KO2H3 (P2_1/c) by HSE06+D3 => mean atomic volume 10 Å3/atom
YLi2BO4 (I-42m) by r2SCAN meta-GGA => ΔHf -2.8 eV per atom
Sr2CaAsN (Imma) by HSE06 hybrid DFT => calculated smallest direct gap 1.11 eV
CsScO2 (cesium scandium oxide) (Fd-3m) by r2SCAN meta-GGA => density 3.81 g cm⁻³, energy relative to the most stable decomposition products 32 meV/atom, atomization energy per atom 5.45 eV per atom